DFT results

DFT-PBEsol run on orthorhombic Ti2CrCN2 (space group #71) finished: bulk modulus = 270 GPa
EAM (force field) run on hexagonal Ni2Cu7 (space group #189) finished: bulk modulus = 133 GPa
DFT-PBEsol run on tetragonal NbCo2Al3 (space group #123) finished: bulk modulus = 177 GPa
SevenNet-0 (machine-learned potential) run on Ti4MoNi (space group P4/mmm) finished: bulk modulus = 146 GPa
SevenNet-0 (machine-learned potential) run on rhombohedral Sr3LaNi8 (space group #160) finished: bulk modulus = 88 GPa
DFT-PBEsol run on triclinic CsLiTeBr5Cl (space group #1) finished: bulk modulus = 12 GPa
PET-OMat-S (machine-learned potential) run on cubic Mg3CdGe2 (space group #224) finished: bulk modulus = 44 GPa
DFT-PBEsol run on rhombohedral RbScPo2 (space group #166) (remark: doubtful: it relaxed to a cell whose proportions differ from the given one's by over 8%) finished: bulk modulus = 28 GPa